Relaxed structures from a DFT study of Mn on Al's site at the Al core of the 90° Shockley partial in AlAs (F-43m)

They can include metastable forms and reference structures, such as a clean host or a free molecule. Learned potentials proposed many of the starting structures, and made any amorphous part.

The defect in the dipole's cell (Al287As288Mn, charge -2, net moment 4 μB), relaxed in r2SCAN:
576
Lattice="19.6482 -19.728 0.0167 22.0094 19.728 -0.0284 0 0 16.0645" pbc="T T T"
Al 18.006 -12.733 0.009
As 10.988 -10.265 0.02
As 17.978 -10.271 0.009
Al 20.301 -9.449 0.008
As 20.341 -6.988 0.01
As 27.23 -6.997 0.007
Al 22.658 -6.157 0.008
Al 29.538 -6.206 0.023
Al 8.603 -6.08 0.019
Al 15.716 -6.147 0.002
As 8.476 -3.65 0.026
As 15.859 -3.694 0
As 22.786 -3.698 0.011
As 29.596 -3.748 0.02
Al 3.812 -2.864 0.007
Al 18.209 -2.878 0.006
Al 25.103 -2.858 0.001
As 18.573 -0.433 -0.001
Al 1.103 0.416 0.009
Al 7.911 0.444 0.027
As 28.211 2.849 -0.002
As 35.473 2.835 0.004
As 21.192 2.871 0.002
Al 16.675 3.742 0.001
Al 23.523 3.708 0.001
As 30.646 6.102 0.03
As 16.751 6.188 0.007
As 23.633 6.169 0.003
Al 19.046 6.995 0.002
Al 25.963 6.988 0.007
Al 32.98 6.973 -0.002
As 12.153 9.423 -0.011
As 19.066 9.448 0.004
As 25.996 9.45 0
Al 14.455 10.214 0.024
Al 21.365 10.28 -0.005
Al 28.324 10.281 0.009
As 21.323 12.74 -0.013
As 28.299 12.74 -0.007
Al 16.72 13.48 -0.008
Al 23.631 13.568 -0.015
As 3.434 -0.414 0.066
Al 30.61 3.609 0.081
As 14.43 12.66 0.063
Al 31.908 -3.017 0.199
Al 13.949 0.583 0.245
As 32.453 -0.607 0.681
Al 11.602 0.581 1.321
As 34.755 -0.616 1.732
As 12.332 -3.616 1.903
As 28.802 -0.462 1.949
As 10.964 2.926 1.919
As 16.977 -16.844 2.008
Al 19.29 -16.014 2.015
As 19.174 -13.557 2.014
As 26.059 -13.512 1.994
Al 14.475 -12.762 2.016
Al 21.486 -12.734 2.014
As 14.475 -10.283 2.014
As 21.452 -10.275 2.013
As 28.336 -10.273 1.999
Al 30.652 -9.523 2.01
Al 9.831 -9.381 2.03
Al 16.811 -9.449 2.019
Al 23.758 -9.442 2.014
As 30.642 -7.09 2.015
As 16.858 -6.982 2.025
As 23.791 -6.987 2.014
As 9.853 -6.892 2.016
Al 19.193 -6.162 2.021
Al 26.1 -6.176 2.011
Al 12.223 -6.057 1.977
As 5.01 -3.666 2.034
As 19.331 -3.7 2.028
As 26.195 -3.717 2.008
Al 35.145 -3.043 2
Al 14.712 -2.853 2.018
Al 21.665 -2.862 2.017
Al 28.503 -2.922 2.017
Al 7.344 -2.799 2.039
As 21.976 -0.409 2.018
Al 17.526 0.395 2.038
Al 24.31 0.436 1.983
Al 39.339 0.433 1.97
As 4.219 2.871 1.998
As 17.762 2.859 2.01
As 24.68 2.884 2.012
Al 34.187 3.586 2.009
Al 20.063 3.697 2.014
Al 27.05 3.689 2.013
Al 6.478 3.769 1.966
Al 13.228 3.782 1.969
As 34.144 6.084 1.997
As 13.293 6.223 2.004
As 20.176 6.158 2.012
As 27.135 6.159 2.017
Al 8.713 7.013 1.957
Al 15.6 6.978 2.013
Al 22.484 6.996 2.011
Al 29.485 6.963 2.041
As 15.612 9.423 2.027
As 22.52 9.459 2.006
As 29.518 9.45 2.016
Al 17.906 10.246 2.012
Al 24.838 10.291 2.006
As 17.869 12.7 2.009
As 24.809 12.755 1.998
Al 20.158 13.543 1.997
Al 27.133 13.6 1.998
As 20.041 16.002 1.981
Al 22.327 16.847 1.98
As 22 19.303 1.985
Al 32.933 -6.307 2.111
As 15.258 -0.441 2.064
Al 4.645 0.422 2.053
As 31.754 2.776 2.137
As 32.888 -3.871 2.235
As 7.013 -0.339 2.167
Al 31.05 0.402 2.423
As 11.782 -0.394 3.658
Al 11.241 -2.783 3.916
As 38.122 -0.425 3.907
Al 27.697 0.412 3.921
Al 35.742 0.414 3.854
Al 9.864 3.781 3.942
As 20.44 -16.852 4.021
Al 22.742 -16.024 4.026
As 15.676 -13.568 4.019
As 22.628 -13.566 4.022
Al 18.004 -12.741 4.021
Al 24.926 -12.736 4.018
As 10.991 -10.273 4.031
As 17.982 -10.28 4.021
As 24.884 -10.284 4.02
Al 20.303 -9.454 4.021
Al 27.188 -9.491 4.011
Al 13.323 -9.413 4.023
As 27.186 -7.052 4.019
As 20.348 -6.994 4.022
As 13.352 -6.937 4.012
Al 29.502 -6.337 4.023
Al 22.662 -6.158 4.021
Al 15.705 -6.13 4.038
Al 8.694 -5.995 4.024
As 29.488 -3.919 4.009
As 36.284 -3.776 4.028
As 22.792 -3.7 4.02
As 8.722 -3.483 4.026
Al 3.785 -2.874 4.027
Al 18.199 -2.86 4.043
Al 25.108 -2.873 4.014
As 3.442 -0.42 4.017
As 25.389 -0.416 4
Al 1.129 0.422 3.999
Al 14.074 0.38 4.031
As 28.205 2.842 4.041
As 14.319 2.857 3.966
As 21.201 2.876 4.024
As 35.449 2.857 3.994
As 7.559 3.017 3.993
Al 16.615 3.675 4.009
Al 23.529 3.716 4.019
Al 37.791 3.699 3.979
As 16.72 6.137 4.019
As 9.853 6.23 3.96
As 23.645 6.181 4.019
Al 12.153 7.009 4.007
Al 19.021 6.965 4.017
Al 25.976 7.009 4.02
Al 32.986 6.965 4.013
As 12.148 9.448 4.017
As 19.053 9.423 4.016
As 26.023 9.481 4.013
Al 14.463 10.2 4.041
Al 21.354 10.265 4.014
Al 28.357 10.329 4.014
As 21.316 12.725 4.005
As 28.365 12.814 4.002
Al 16.721 13.495 4.022
Al 23.622 13.557 4.003
As 23.491 16.014 3.994
Al 18.88 16.848 3.975
As 15.834 -3.666 4.061
As 18.558 -0.413 4.095
Al 20.89 0.422 4.054
Al 30.616 3.625 4.135
As 30.645 6.11 4.074
As 14.449 12.636 4.076
Al 31.702 -3.048 4.239
Al 8.037 0.611 4.258
As 31.185 -0.627 4.757
Al 10.361 0.592 5.37
As 28.89 -0.612 5.799
As 34.827 -0.482 5.894
Al 39.299 0.418 5.929
As 10.971 2.931 5.932
As 16.955 -16.855 6.018
Al 19.276 -16.027 6.027
As 19.165 -13.567 6.031
As 26.06 -13.522 6.038
Al 14.514 -12.729 6.031
Al 21.479 -12.744 6.031
As 14.498 -10.263 6.026
As 21.446 -10.284 6.031
As 28.337 -10.275 6.021
Al 23.751 -9.452 6.025
Al 30.647 -9.505 6.045
Al 9.833 -9.394 6.039
Al 16.831 -9.444 6.031
As 16.88 -6.985 6.03
As 23.78 -6.998 6.03
As 9.844 -6.904 6.036
Al 19.212 -6.162 6.033
Al 26.09 -6.206 6.03
Al 12.198 -6.061 6.026
As 26.166 -3.755 6.03
As 5.012 -3.698 6.022
As 19.36 -3.705 6.035
As 12.254 -3.574 6.036
Al 28.477 -3.033 6.012
Al 21.692 -2.864 6.036
Al 35.126 -2.947 6.016
Al 7.335 -2.811 6.019
As 22.035 -0.414 6.043
Al 24.354 0.442 6.029
As 4.215 2.875 6.023
As 17.738 2.86 6.026
As 24.677 2.892 6.031
Al 13.259 3.717 5.981
Al 20.052 3.691 6.027
Al 27.032 3.707 6.029
Al 34.27 3.695 6.039
Al 6.489 3.754 6.028
As 13.285 6.173 6.003
As 20.169 6.155 6.027
As 27.131 6.172 6.032
As 34.195 6.161 6.02
Al 8.714 7.007 5.98
Al 15.59 6.959 6.028
Al 22.481 6.99 6.026
As 15.609 9.406 6.044
As 22.518 9.453 6.022
As 29.511 9.471 6.031
Al 17.906 10.231 6.024
Al 24.837 10.28 6.021
As 17.877 12.683 6.018
As 24.803 12.742 6.011
Al 20.158 13.55 6.009
Al 27.127 13.575 6.006
As 20.037 16.013 5.988
Al 22.325 16.856 5.997
As 22.002 19.315 5.97
As 30.64 -7.066 6.054
Al 32.944 -6.308 6.094
Al 14.667 -2.802 6.071
As 6.75 -0.411 6.099
Al 4.479 0.412 6.06
Al 17.36 0.411 6.085
Al 29.474 6.993 6.057
As 32.912 -3.869 6.162
As 14.976 -0.351 6.188
As 31.941 2.832 6.151
Al 32.605 0.446 6.424
As 10.222 -0.404 7.678
Al 10.844 -2.786 7.942
Al 35.957 0.392 7.874
Al 9.88 3.762 7.948
As 20.43 -16.854 8.038
Al 22.731 -16.024 8.042
As 15.682 -13.565 8.04
As 22.631 -13.56 8.039
Al 18.008 -12.737 8.042
Al 24.92 -12.695 8.031
As 17.985 -10.275 8.042
As 24.897 -10.245 8.034
Al 13.329 -9.426 8.034
Al 20.306 -9.45 8.041
Al 27.208 -9.448 8.027
As 13.373 -6.955 8.014
As 20.353 -6.988 8.044
As 27.232 -6.994 8.04
Al 22.67 -6.154 8.043
Al 15.724 -6.149 8.037
As 36.281 -3.802 8.003
As 15.862 -3.693 8.034
As 22.814 -3.692 8.043
Al 3.821 -2.863 8.04
Al 18.221 -2.872 8.042
Al 25.137 -2.86 8.042
As 18.581 -0.427 8.035
As 25.568 -0.412 7.973
As 38.263 -0.436 7.966
Al 1.101 0.416 8.041
Al 20.901 0.421 8.032
Al 27.955 0.417 7.96
As 35.47 2.829 8.03
As 7.623 2.878 8.01
As 21.195 2.875 8.037
As 28.245 2.863 8.013
As 14.396 3.009 8.018
Al 23.526 3.713 8.04
Al 37.795 3.702 8.011
Al 16.679 3.75 8.036
As 9.849 6.209 7.984
As 16.75 6.194 8.041
As 23.636 6.174 8.037
Al 12.155 6.979 8.013
Al 19.046 6.999 8.037
Al 25.968 6.99 8.044
Al 32.99 6.979 8.032
As 12.15 9.421 8.026
As 19.066 9.452 8.037
As 26.002 9.455 8.034
Al 21.366 10.283 8.029
Al 28.331 10.285 8.043
As 21.324 12.743 8.021
As 28.303 12.75 8.026
Al 16.72 13.477 8.019
Al 23.633 13.57 8.019
As 23.514 16.029 8.005
Al 18.883 16.827 7.998
As 10.991 -10.26 8.053
Al 29.543 -6.21 8.059
Al 8.619 -6.119 8.051
As 8.519 -3.663 8.052
As 29.607 -3.745 8.058
As 3.436 -0.416 8.1
Al 7.93 0.399 8.067
Al 30.637 3.643 8.114
As 30.651 6.125 8.06
Al 14.457 10.2 8.051
As 14.436 12.642 8.083
Al 31.929 -3.03 8.226
Al 13.964 0.607 8.29
As 32.493 -0.621 8.681
Al 11.642 0.597 9.408
As 34.772 -0.624 9.763
As 12.263 -3.572 9.891
As 16.973 -16.847 10.04
Al 19.287 -16.016 10.046
As 19.174 -13.559 10.048
As 26.061 -13.519 10.021
Al 14.48 -12.763 10.048
Al 21.486 -12.734 10.046
As 14.483 -10.285 10.043
As 21.456 -10.274 10.046
As 28.333 -10.269 10.032
Al 30.647 -9.516 10.047
Al 16.818 -9.45 10.049
Al 23.762 -9.438 10.046
As 23.8 -6.982 10.048
Al 26.11 -6.166 10.049
Al 12.202 -6.056 9.992
Al 35.154 -3.054 10.027
Al 21.69 -2.857 10.046
Al 14.708 -2.824 10.024
As 22.038 -0.407 10.033
As 28.876 -0.449 10.022
Al 24.398 0.425 10.001
Al 39.319 0.429 9.994
As 4.223 2.871 10.029
As 10.961 2.931 9.952
As 17.764 2.865 10.044
As 24.7 2.879 10.036
Al 34.19 3.591 10.04
Al 20.066 3.702 10.048
Al 6.486 3.76 9.993
Al 13.228 3.787 10.008
As 27.144 6.149 10.046
As 34.151 6.089 10.03
As 13.291 6.226 10.04
As 20.177 6.163 10.045
Al 8.71 7.018 9.988
Al 15.599 6.981 10.049
Al 22.486 6.999 10.046
As 22.522 9.462 10.04
Al 17.904 10.249 10.045
Al 24.841 10.293 10.041
As 17.865 12.704 10.041
As 24.812 12.757 10.031
Al 20.155 13.546 10.029
Al 27.137 13.599 10.039
As 20.034 16.005 10.01
Al 22.321 16.848 10.008
As 21.986 19.303 10.01
Al 9.833 -9.39 10.068
As 30.637 -7.081 10.059
As 16.868 -6.983 10.054
As 9.846 -6.899 10.06
Al 32.94 -6.335 10.129
Al 19.204 -6.16 10.051
As 5.034 -3.665 10.059
As 19.355 -3.698 10.052
As 26.223 -3.706 10.051
Al 28.537 -2.906 10.074
Al 7.37 -2.792 10.106
As 15.264 -0.424 10.101
Al 4.644 0.422 10.084
Al 17.537 0.402 10.072
Al 27.07 3.675 10.054
Al 29.49 6.965 10.08
As 15.61 9.425 10.062
As 29.518 9.452 10.052
As 32.915 -3.915 10.237
As 7.021 -0.34 10.208
As 31.769 2.799 10.154
Al 31.159 0.408 10.432
As 11.776 -0.384 11.725
As 38.116 -0.424 11.942
Al 35.728 0.406 11.907
Al 24.927 -12.73 12.045
Al 27.193 -9.476 12.045
Al 13.322 -9.406 12.041
As 13.349 -6.927 12.021
Al 11.24 -2.775 11.986
As 3.434 -0.419 12.042
As 25.444 -0.414 12.036
Al 1.12 0.422 12.024
As 14.319 2.858 12
As 35.442 2.852 12.029
As 7.554 3.024 12.028
Al 16.616 3.678 12.044
Al 23.541 3.708 12.047
Al 37.784 3.694 12.014
Al 9.857 3.792 11.977
As 9.851 6.239 11.99
As 23.65 6.175 12.047
Al 12.151 7.014 12.042
Al 25.981 7.003 12.05
Al 32.988 6.965 12.048
As 19.052 9.426 12.049
As 26.025 9.477 12.045
Al 21.353 10.267 12.046
As 21.313 12.728 12.037
As 28.365 12.814 12.042
Al 23.621 13.559 12.035
As 23.49 16.016 12.018
Al 18.876 16.85 12.008
As 20.438 -16.851 12.052
Al 22.741 -16.021 12.056
As 15.676 -13.572 12.053
As 22.63 -13.563 12.053
Al 18.003 -12.742 12.054
As 10.993 -10.272 12.069
As 17.983 -10.28 12.054
As 24.889 -10.277 12.051
Al 20.305 -9.453 12.054
As 20.352 -6.993 12.055
As 27.196 -7.035 12.057
Al 29.504 -6.283 12.066
Al 22.668 -6.154 12.055
Al 15.704 -6.126 12.057
Al 8.694 -5.993 12.078
As 29.522 -3.862 12.077
As 36.281 -3.774 12.067
As 15.837 -3.663 12.057
As 22.806 -3.696 12.054
As 8.723 -3.482 12.087
Al 3.786 -2.873 12.053
Al 18.204 -2.859 12.052
Al 25.126 -2.864 12.06
As 18.578 -0.414 12.115
Al 14.076 0.38 12.078
Al 20.915 0.419 12.066
Al 27.786 0.379 12.068
As 28.218 2.835 12.08
As 21.21 2.874 12.05
As 16.719 6.14 12.054
As 30.65 6.104 12.107
Al 19.021 6.968 12.05
As 12.147 9.453 12.051
Al 14.462 10.205 12.077
Al 28.358 10.328 12.054
As 14.446 12.639 12.114
Al 16.717 13.498 12.056
Al 31.776 -3.026 12.225
Al 30.621 3.614 12.17
Al 8.041 0.621 12.303
As 31.465 -0.641 12.593
Al 10.349 0.619 13.441
Al 12.213 -6.039 14.044
As 4.993 -3.695 14.047
As 12.309 -3.589 14.034
As 28.943 -0.525 13.997
As 34.875 -0.476 13.981
Al 39.298 0.417 13.964
As 10.972 2.96 13.959
Al 13.262 3.724 14.016
As 13.289 6.179 14.036
Al 8.715 7.012 14.014
As 24.8 12.739 14.041
Al 20.156 13.552 14.042
Al 27.123 13.578 14.045
As 20.035 16.015 14.021
Al 22.324 16.856 14.026
As 22.002 19.316 14.001
As 16.952 -16.855 14.052
Al 19.274 -16.027 14.059
As 19.165 -13.566 14.064
As 26.057 -13.509 14.067
Al 14.508 -12.727 14.061
Al 21.48 -12.741 14.063
As 14.492 -10.259 14.051
As 21.447 -10.281 14.064
As 28.338 -10.269 14.053
Al 30.647 -9.493 14.076
Al 9.832 -9.381 14.076
Al 16.825 -9.44 14.06
Al 23.753 -9.447 14.057
As 30.642 -7.055 14.085
As 16.872 -6.981 14.056
As 23.784 -6.992 14.065
As 9.852 -6.892 14.08
Al 32.943 -6.289 14.134
Al 19.204 -6.161 14.06
Al 26.094 -6.184 14.066
As 19.347 -3.704 14.057
As 26.189 -3.737 14.074
Al 21.681 -2.866 14.06
Al 28.484 -2.909 14.063
Al 35.131 -2.941 14.063
Al 7.316 -2.811 14.089
Al 14.672 -2.824 14.075
As 6.736 -0.403 14.128
As 22.028 -0.418 14.065
Al 4.472 0.414 14.087
Al 17.366 0.406 14.108
Al 24.349 0.432 14.05
As 4.208 2.879 14.053
As 17.741 2.857 14.055
As 24.681 2.885 14.061
Al 20.055 3.687 14.053
Al 27.039 3.703 14.064
Al 34.257 3.684 14.075
Al 6.477 3.771 14.057
As 20.17 6.152 14.057
As 27.132 6.171 14.064
As 34.192 6.153 14.054
Al 15.591 6.966 14.064
Al 22.483 6.986 14.054
Al 29.477 6.986 14.091
As 15.609 9.414 14.082
As 22.517 9.449 14.052
As 29.515 9.466 14.066
Al 17.906 10.235 14.057
Al 24.835 10.278 14.051
As 17.875 12.686 14.053
As 32.913 -3.854 14.202
As 14.992 -0.368 14.215
As 31.933 2.807 14.188
Al 32.616 0.417 14.419
As 10.143 -0.379 15.697
Al 35.989 0.404 15.937
As 13.37 -6.957 16.042
As 36.283 -3.801 16.049
Mn 10.874 -2.783 16
As 38.285 -0.436 16.016
Al 27.816 0.399 15.959
As 7.605 2.913 16.042
As 14.394 2.992 16.048
Al 37.795 3.709 16.046
Al 9.877 3.763 15.983
As 9.85 6.212 16.016
Al 12.156 6.981 16.044
As 23.508 16.027 16.035
Al 18.886 16.827 16.038
As 20.428 -16.854 16.07
Al 22.729 -16.022 16.074
As 15.68 -13.558 16.072
As 22.63 -13.559 16.072
Al 24.919 -12.693 16.064
As 24.896 -10.244 16.067
Al 13.325 -9.422 16.063
Al 27.208 -9.449 16.06
As 25.453 -0.409 16.055
Al 20.888 0.418 16.055
